Simulation summary

r2SCAN+rVV10 gives the reaction Cl* + HfCp(NMe2)3 → NMe2* + Hf(C5H5)Cl(NMe2)2 (HfCp(NMe2)3 = (cyclopentadienyl)tris(dimethylamido)hafnium) on low-cristobalite SiO₂(101) carrying 4.9 surface-bound Cl per nm² (1.63 nm² supercell) a q_B(reacting Si, TS) from Bader charge analysis of 3.27 e and a q_B(reacting N, TS) from Bader charge analysis of -1.23 e.
ωB97M-V//r2SCAN+rVV10 predicts that the reaction O-H* + Hf(NMe2)4 → O-Hf(NMe2)3* + HNMe2 (Hf(NMe2)4 = tetrakis(dimethylamido)hafnium) at a full inhibitor layer of (3-aminopropyl)triethoxysilane (bound by APTES + H* → SiC7H18NO2* + C2H6O; 1.7 per nm²), less one molecule per cell, on amorphous HfO2 with 6.7 OH per nm² (1.19 nm² cell) (remark: not checked against measurements; one patch of a glass that a learned potential made; the reference layer relaxed to a lower form) has an energy of the transition state with respect to the separated reactants of -1.18 eV, an activation barrier from the adsorbed state of 0.40 eV, a change in transition-state energy due to the inhibitor (inhibited − uninhibited, most favorable site on each) of 0.95 eV, a reaction energy before product desorption, relative to the separated reactants of -2.21 eV and a reaction energy from the separated reactants to the separated products of -1.52 eV.
transition-state theory on rev-vdW-DF2//r2SCAN+rVV10 gives the reaction Ru(tmm)(CO)3 → Ru(tmm)(CO)2* + CO* (Ru(tmm)(CO)3 = tricarbonyl(trimethylenemethane)ruthenium) at a full inhibitor layer of octylphosphonic acid (bound by OctPO3H2 → PC8H18O3* + ½ H2; 5.0 per nm²), less one molecule per cell, on bare TiN(100) (1.78 nm² cell, gas at 10 Pa) (remark: not checked against measurements; from a constrained structure, not a true saddle; with estimated vibrations) a log10 of the reaction probability at 250 °C of -38.2.
transition-state theory on optB88-vdW//r2SCAN+rVV10 predicts that the reaction Hf(NMe2)4 → Hf(NMe2)3* + NMe2* (Hf(NMe2)4 = tetrakis(dimethylamido)hafnium) at a full inhibitor layer of diethyl disulfide (bound by Et2S2 → 2 C2H5S*; 2.7 per nm²), less one molecule per cell, on clean W(110) surface (supercell area 1.48 nm², p_gas = 10 Pa) (remark: not checked against measurements; an unconfirmed saddle; the inhibitors move aside, over an unknown barrier; the reference layer relaxed to a lower form; with estimated vibrations) has a log10 of the surface reaction rate constant relative to the adsorbed state, k in s⁻¹, T = 250 °C of 1.9.
transition-state theory on rev-vdW-DF2//r2SCAN+rVV10 gives bis(ethylcyclopentadienyl)ruthenium adsorbed on clean Ru(101̄0) surface (supercell area 0.92 nm², p_gas = 10 Pa) (remark: this method missed its lab check on desorption; crowded by its periodic images; its electronic state is in doubt; r2SCAN+rVV10's magnetism here may be an artefact; the adsorbed molecule has a nearly broken bond) a log₁₀ of the equilibrium fractional surface coverage of the undissociated molecule at 250 °C, reactions excluded of 0.0.
r2SCAN+rVV10 predicts that the reaction HfCp2Me2 → HfC11H13* + CH3* (HfCp2Me2 = bis(cyclopentadienyl)dimethylhafnium) at a full inhibitor layer of acetylacetone (enol) (bound by Hacac → C5H7O2* + ½ H2; 2.7 per nm²), less one molecule per cell, on clean Cu(111) surface (1.48 nm² supercell) (remark: not checked against measurements; the inhibitors move aside, over an unknown barrier) has a reaction energy before product desorption, relative to the separated reactants of -0.68 eV.